Simulation summary

r²SCAN gives Cu2Lu (Imma, No. 74) (r2SCAN-optimized geometry with lattice parameters a < b < c) a G/A (ballistic) across (001) of 0.539 ×10¹⁵ S/m², a G/A (ballistic) across (100) of 0.776 ×10¹⁵ S/m², a G/A (ballistic) across (010) of 0.536 ×10¹⁵ S/m², a G/A (ballistic) across (110) of 0.764 ×10¹⁵ S/m², a G/A (ballistic) across (101) of 0.727 ×10¹⁵ S/m² and a G/A (ballistic) across (011) of 0.541 ×10¹⁵ S/m².

r²SCAN gives an O atom (bonded to 2 Ga and 2 Zn; 3.17 Å from the defect) at interstitial H (charge -1; as a hydroxyl; nearest metals Ga at 2.4 Å, Ga at 2.5 Å, Zn at 2.5 Å, Ga at 2.7 Å and Ga at 2.9 Å) in amorphous Ga-Zn oxide (Ga:Zn = 1:1) (remark: such values missed their lab check; a learned potential made the glass; metals trap two of the electrons, and in HSE06 such forms are almost never as stable as charge +1; includes a lasting rearrangement of the glass) a C_Q (e²qQ/h) of ¹⁷O of -3.26 MHz and a quadrupolar asymmetry parameter ηQ of 0.47.

GGA-PBEsol gives Si solute at the (11-22)[1-100] STGB in hcp Ru (areal solute density 1.06 atoms/nm²) (remark: the same calculation in r2SCAN missed its lab check) a ΔE_seg of the lowest-energy segregation site vs. the most stable bulk Ru site (negative = favourable) of -0.35 eV.

harmonic transition-state theory on r2SCAN+rVV10//rev-vdW-DF2 predicts that the formation of CH3CH(CH3)CH3* and TaBr4* from Ta(CH3CH(CH2)CH3)Br4* and H* on the Al termination of Al3Ta(110) (remark: the same calculation in rev-vdW-DF2 missed its lab check on barriers) has a log10 of the forward rate constant in s⁻¹ at 200 °C, per site at unit coverages of 6.0, a log10 of the forward rate constant in s⁻¹ at 300 °C, per site at unit coverages of 7.4, a log10 of the forward rate constant in s⁻¹ at 400 °C, per site at unit coverages of 8.3 and a log₁₀(k_−1/s⁻¹), reverse step, per site with θ = 1 for each reacting adsorbate, T = 300 °C of -7.5.

HSE06 on r2SCAN geometries predicts that silicon (Si) (Fd-3m, No. 227) (under uniaxial tension along [110], all other stress components relaxed) (remark: on a coarse k-mesh that may miss the band edges) has an energy gap Eg at the strain of maximum r2SCAN stress of 0.00 eV.

r2SCAN+rVV10 gives the reaction In (adatom) + Ga (top layer) → In (top layer) + Ga (adatom) (an adatom's exchange into the top layer) on clean (110) surface of GaSb (cell cross-section 1.58 nm² parallel to the surface) (remark: not checked against measurements) a ΔE_rxn of 0.30 eV.

PBEsol on r2SCAN+rVV10 geometries gives a substrate-free Hf0.5Zr0.5O2 film with a thickness of 3 cation layers, cut parallel to the (101) plane of the polar Pca21 crystal (polar c axis, alternating Hf/Zr layers, bare surfaces named for the polarization before relaxation) (remark: not checked against measurements; the film left that phase as it relaxed, and what it became depends on the search) a slab energy in excess of the bulk crystal divided by the total area of both surfaces of 1.553 J m-2, a ΔE vs. bulk monoclinic (P21/c) of 1244.0 meV per cation and a ΔE_vac (P+ surface minus P− surface) of 0.07 eV.

LAK on r2SCAN geometries gives a Ga atom (bonded to 4 O at 1.83 to 1.89 Å) (the lower in coupling of 2 such) in amorphous Ga2O3 (a-Ga2O3) (quenched sample no. 2, free of defects) (remark: such values missed their lab check; a learned potential made the glass) a ⁷¹Ga QCC (C_Q) of 11.6 MHz.

harmonic transition-state theory on RPBE//rev-vdW-DF2 predicts that the reaction Cu(dmap)2* → Cu(CH3N(CH3)CH2CH(CH2)O)(dmap)* + H* on Al-terminated θ-CuAl2(001) precovered with 1.6 dmap per nm² (1.83 nm² cell, dmap: 1-dimethylamino-2-propoxide) (remark: the layer rearranges into a higher form than its reference, and a lower one may exist; the surface itself rearranges; a lower path, on which other bonds change too, may exist; may be too fast, as any rise to the separated fragments isn't counted) has a log10 of the rate constant of the forward reaction in s⁻¹ at 200 °C of -20.5, a log10 of the rate constant of the forward reaction in s⁻¹ at 300 °C of -14.6 and a log10 of the rate constant of the forward reaction in s⁻¹ at 400 °C of -10.5.

rev-vdW-DF2 predicts that the reaction MoCp(CO)2(NO)* → Mo(cyclo[CCHCHCHCH])(CO)2(NO)* + H* on Mo(111) (remark: this method puts whole depositions too far uphill) has a reaction energy with each species adsorbed separately of 0.32 eV.

ωB97M-V//r2SCAN+rVV10 gives BF3 precursor or reactant on a fluorinated α-Al2O3(0001) surface with 15.3 bridging fluorine atoms per nm² (molecular adsorbate, areal density 0.73 nm⁻²) (remark: not checked against measurements) an Ead (negative values indicate attraction to the surface) of -0.23 eV.

r2SCAN+rVV10 gives the band of the bend of SiH bonded to two Cl and Si (the higher in wavenumber of 2 such; one mode per cell) at the reacting site after the step SiH2Cl2(g) → SiHCl2* + H* (at the two atoms of one dimer (bare Si and bare Si)) on clean Si0.5Ge0.5(001)-2×1 (cell covering 2.5 square nanometres) (remark: the product may have lower forms) a ν̃_harm of 779 cm^-1.

r2SCAN+rVV10 gives tricarbonyl(1,3-cyclohexadiene)ruthenium adsorbed on amorphous SiO2 with 4.1 OH per nm² (molecular adsorbate, areal density 0.69 nm⁻²) (remark: one small patch, and a learned potential made the glass; the surface is metastable, as it has a lower form) an adsorbate net charge from Bader analysis of 0.03 e and an adsorption-induced vacuum level shift of -0.22 eV.

r2SCAN+rVV10 gives one He atom in hydrogen-free silicon oxycarbide glass with 9 atomic percent carbon (simulated as Si42C10O64) (one amorphous cell, at its Si6C1O5 ring bottleneck, nearest atom 1.78 Å from the center in the gas-free matrix, minimum penetrant–matrix distance He–O 2.16 Å) (remark: not checked against measurements; the glass is a bond-switching model) a permeation activation energy EP (maximum along the most favorable pathway through the glass, measured from the free gas) of 0.67 eV, a percolation barrier for diffusion through the glass, measured from the deepest site of 0.72 eV and a ΔE_ZPE for the barrier to permeation of 0.06 eV.

HSE predicts that V_O with H and F added, near the amorphous Al2O3/amorphous InGaZnO4 interface (0.4 Å into the a-Al2O3 from interface 2) (remark: one site in one model; includes a wider rearrangement of the stack; an unsure charge correction; a lower structure may be missing; not checked against measurements) has a binding energy (positive if bound) relative to a free H atom and a free F atom (charge +2 before and after) of 7.90 eV, a binding energy (positive if bound) relative to a free H atom and a free F atom (Fermi level at the VBM of amorphous InGaZnO4) of 7.90 eV, a binding energy (positive if bound) relative to a free H atom and a free F atom (Fermi level at mid-gap of amorphous InGaZnO4) of 7.90 eV and a binding energy (positive if bound) relative to a free H atom and a free F atom (Fermi level at the CBM of amorphous InGaZnO4) of 7.90 eV.

PBE0-D3(BJ)//ωB97X-D3(BJ) predicts that the gas-phase dissociation Se2 → Se + Se (parent molecule: diselenium) (remark: not checked against measurements) has a D_0 of 3.51 eV.

LAK on r2SCAN geometries gives an O atom (bonded to 2 In and 1 Zn; 2.61 Å from the defect) at an O vacancy holding one H (charge -1; as H on metal; the missing O was bonded to 1 In, 1 Ga and 2 Zn; nearest metals Ga at 2.0 Å, In at 2.1 Å, Zn at 2.3 Å, Zn at 2.4 Å and In at 3.6 Å) in amorphous InGaZnO4 (a-InGaZnO4) (remark: such values missed their lab check; a learned potential made the glass; it may ionize in a larger cell; metals trap two of the electrons, and in HSE06 such forms are almost never as stable as charge +1) a C_Q (e²qQ/h) of ¹⁷O of 4.44 MHz.

scalar-relativistic r2SCAN predicts that a pair of neutral Kr and Pt atoms in vacuum (energetically most favorable electronic state identified) has an energy of the second-lowest electron configuration found relative to the lowest at r = 0.35 Å of 0.02 eV, an energy of the second-lowest electron configuration found relative to the lowest at r = 0.4 Å of 0.12 eV, an energy of the second-lowest electron configuration found relative to the lowest at r = 0.6 Å of 0.74 eV, an energy of the second-lowest electron configuration found relative to the lowest at r = 0.7 Å of 0.88 eV, an energy of the second-lowest electron configuration found relative to the lowest at r = 2.2 Å of 0.90 eV and an energy of the second-lowest electron configuration found relative to the lowest at r = 2.4 Å of 0.30 eV.

PBEsol ΔSCF on r2SCAN+rVV10 geometries predicts that a Si atom (bonded to O and 3 C) of gaseous methoxytrimethylsilane (SiMe3(OMe)) (free gas-phase molecule) has a Si 2p3/2 binding energy (referenced to the vacuum level, calibrated to one measured line) of 106.31 eV and a Si 2p3/2 XPS peak shift in binding energy, referenced to Si with 4 bonded H neighbours in SiH4 vapour of -0.79 eV.

optB86b-vdW predicts that a 3-layer stack of GaSe in AbbA BccB AbbA stacking (registry given bottom first, anions in caps) (remark: not checked against measurements) has an avg. ESP at layer 2 atoms minus avg. ESP at layer 1 atoms (bottom-up numbering) of -14.9 mV and an avg. ESP at layer 3 atoms minus avg. ESP at layer 2 atoms (bottom-up numbering) of 14.9 mV.

ωB97M-V/C-PCM//B3LYP-D4 gives the aqueous cleavage of the Si-N bond of Si(OSi(OH)3)(OH)2-NHSiH3 (a cluster model of nitride with silica on it) by HF2⁻ (3 extra explicit H2O, [etchant] = 1 M, associative pathway) (remark: this method missed its lab check) a Gibbs energy ΔG of the post-reactive complex relative to the reactants at infinite separation (25 °C) of -44.8 kJ mol⁻¹.

r2SCAN-D4/SMD//B3LYP-D4 gives Si–O bond scission in aqueous SiF3-OSi(OH)2F, a molecular model of SiO2, by H2O with the aid of H3PO4 (3 extra explicit H2O, [etchant] = 1 M, associative pathway) (remark: this method missed its lab check) a reactant-complex free energy at 25 °C, referenced to the free reactants of -1.9 kJ mol⁻¹, a ΔG of the first intermediate (adduct) vs. separated reactants at 25 °C of 8.0 kJ mol⁻¹, a ΔG(separated reactants → TS2) at 25 °C (H transfer) of 13.1 kJ mol⁻¹, a ΔG of the second intermediate vs. separated reactants (adduct, 25 °C) of 2.2 kJ mol⁻¹, a TS3 free energy vs. free reactants (H transfer with Si-O bond rupture, 25 °C) of 29.4 kJ mol⁻¹ and a Gibbs energy ΔG of the post-reactive complex relative to the reactants at infinite separation (25 °C) of 18.5 kJ mol⁻¹.

r²SCAN predicts that a free-standing 1.27 nm thick (111) film of CoSi (P213) (20 atomic layers, unlike faces with the top one Co-terminated and cut 0.71 Å above the next Si layer) (remark: magnetic here, unlike the bulk, perhaps spuriously; functionals differ widely on its moments) has a maximum magnetic moment per atomic site of 0.85 μ_B, a lowest site magnetic moment (largest moment taken as positive) of -0.53 μ_B and a signed sum of atomic magnetic moments in the 40-atom cell of 6.42 μ_B.

ωB97M-V//ωB97X-D3(BJ) predicts that the gas-phase dissociation Fe(O2CH)⁺ → Fe + O2CH⁺ (rearranged) (remark: not checked against measurements) has an energy change on dissociation at 0 K of 3.77 eV.